{"compound": "Ta2Ga5", "space_group": "P4/mbm", "method": "r2SCAN", "ε_2^inter(3 eV)": 19, "ε_2^inter(5 eV)": 13}
{"compound": "hexagonal Hf₃IrPd₂Al₃", "space_group": "#189", "method": "r2SCAN", "ε_2^inter(0.5 eV)": 36, "ε_2^inter(0.75 eV)": 43, "ε_2^inter(1 eV)": 27, "ε_2^inter(1.25 eV)": 19, "ε_2^inter(1.5 eV)": 21, "ε_2^inter(2 eV)": 26}
{"compound": "rhombohedral Ca₂BiSb", "space_group": "#160", "method": "r²SCAN+rVV10", "ε_2^inter(3 eV)": 9.3, "ε_2^inter(5 eV)": 7.0}
{"compound": "LaIr2Ge2", "space_group": "I4/mmm", "method": "r2SCAN", "ε_2^inter(0.5 eV)": 19, "ε_2^inter(0.75 eV)": 21, "ε_2^inter(1 eV)": 20, "ε_2^inter(1.25 eV)": 18, "ε_2^inter(1.5 eV)": 13, "ε_2^inter(2 eV)": 16}
{"compound": "orthorhombic Sr₃Pd₄As₄", "space_group": "#47", "method": "r2SCAN", "ε_2^inter(3 eV)": 8.3, "ε_2^inter(5 eV)": 6.1}
{"compound": "monoclinic YMgRhSi₂", "space_group": "#12", "method": "r2SCAN", "ε_2^inter(3 eV)": 13, "ε_2^inter(5 eV)": 8.5}
{"compound": "As2Te", "space_group": "P-3m1", "method": "r²SCAN+rVV10", "ε_2^inter(0.5 eV)": 40, "ε_2^inter(0.75 eV)": 49, "ε_2^inter(1 eV)": 55, "ε_2^inter(1.25 eV)": 63, "ε_2^inter(1.5 eV)": 58, "ε_2^inter(2 eV)": 47}
{"compound": "orthorhombic SrNi₃B", "space_group": "#74", "method": "r2SCAN", "ε_2^inter(0.5 eV)": 32, "ε_2^inter(0.75 eV)": 40, "ε_2^inter(1 eV)": 39, "ε_2^inter(1.25 eV)": 29, "ε_2^inter(1.5 eV)": 26, "ε_2^inter(2 eV)": 19}
{"compound": "Sc5Ga2Ge2", "space_group": "Cmce", "method": "r2SCAN", "ε_2^inter(0.5 eV)": 50, "ε_2^inter(0.75 eV)": 51, "ε_2^inter(1 eV)": 40, "ε_2^inter(1.25 eV)": 28, "ε_2^inter(1.5 eV)": 20, "ε_2^inter(2 eV)": 14}
{"compound": "orthorhombic Y₂AuB₂", "space_group": "#65", "method": "r2SCAN", "ε_2^inter(0.5 eV)": 43, "ε_2^inter(0.75 eV)": 26, "ε_2^inter(1 eV)": 18, "ε_2^inter(1.25 eV)": 16, "ε_2^inter(1.5 eV)": 10, "ε_2^inter(2 eV)": 6.6}
{"compound": "orthorhombic Pd₃Cu₂Si", "space_group": "#65", "method": "r2SCAN", "ε_2^inter(0.5 eV)": 58, "ε_2^inter(0.75 eV)": 27, "ε_2^inter(1 eV)": 20, "ε_2^inter(1.25 eV)": 21, "ε_2^inter(1.5 eV)": 17, "ε_2^inter(2 eV)": 15}
{"compound": "Ti4GeC2Sb", "space_group": "P-6m2", "method": "r2SCAN", "ε_2^inter(0.5 eV)": 52, "ε_2^inter(0.75 eV)": 40, "ε_2^inter(1 eV)": 38, "ε_2^inter(1.25 eV)": 22, "ε_2^inter(1.5 eV)": 18, "ε_2^inter(2 eV)": 16}
{"compound": "monoclinic Sr₃Pt₂Ge₄", "space_group": "#12", "method": "r2SCAN", "ε_2^inter(3 eV)": 8.5, "ε_2^inter(5 eV)": 5.3}
{"compound": "monoclinic La₄Ni₂Zn₃", "space_group": "#12", "method": "r2SCAN", "ε_2^inter(3 eV)": 10, "ε_2^inter(5 eV)": 5.4}
{"compound": "orthorhombic Pt₄GaAl", "space_group": "#63", "method": "r2SCAN", "ε_2^inter(3 eV)": 13, "ε_2^inter(5 eV)": 7.3}
{"compound": "NbMoCo", "space_group": "Fddd", "method": "r2SCAN", "ε_2^inter(3 eV)": 24, "ε_2^inter(5 eV)": 13}
{"compound": "tetragonal Mg₄Pd₃Sn₈", "space_group": "#115", "method": "r2SCAN", "ε_2^inter(0.5 eV)": 142, "ε_2^inter(0.75 eV)": 71, "ε_2^inter(1 eV)": 46, "ε_2^inter(1.25 eV)": 30, "ε_2^inter(1.5 eV)": 33, "ε_2^inter(2 eV)": 24}
{"compound": "cubic Ti₆IrZn", "space_group": "#200", "method": "r2SCAN", "ε_2^inter(0.5 eV)": 78, "ε_2^inter(0.75 eV)": 60, "ε_2^inter(1 eV)": 51, "ε_2^inter(1.25 eV)": 48, "ε_2^inter(1.5 eV)": 37, "ε_2^inter(2 eV)": 24}
{"compound": "cubic ScVFe₄", "space_group": "#216", "method": "r2SCAN", "ε_2^inter(3 eV)": 13, "ε_2^inter(5 eV)": 8.8}
{"compound": "tetragonal Y₃Te₂Se", "space_group": "#139", "method": "r²SCAN+rVV10", "ε_2^inter(0.5 eV)": 23, "ε_2^inter(0.75 eV)": 14, "ε_2^inter(1 eV)": 19, "ε_2^inter(1.25 eV)": 14, "ε_2^inter(1.5 eV)": 11, "ε_2^inter(2 eV)": 4.1}
{"compound": "rhombohedral Y₃Cu₂Zn₇", "space_group": "#166", "method": "r2SCAN", "ε_2^inter(0.5 eV)": 124, "ε_2^inter(0.75 eV)": 66, "ε_2^inter(1 eV)": 36, "ε_2^inter(1.25 eV)": 23, "ε_2^inter(1.5 eV)": 15, "ε_2^inter(2 eV)": 8.3}
{"compound": "NbFe4Co", "space_group": "F-43m", "method": "r2SCAN", "ε_2^inter(0.5 eV)": 68, "ε_2^inter(0.75 eV)": 51, "ε_2^inter(1 eV)": 47, "ε_2^inter(1.25 eV)": 43, "ε_2^inter(1.5 eV)": 37, "ε_2^inter(2 eV)": 30}
{"compound": "tetragonal ThPd₂Ge₂", "space_group": "#139", "method": "r2SCAN", "ε_2^inter(3 eV)": 9.0, "ε_2^inter(5 eV)": 11}
{"compound": "cubic TiRh₆Ir", "space_group": "#225", "method": "r2SCAN", "ε_2^inter(3 eV)": 20, "ε_2^inter(5 eV)": 6.8}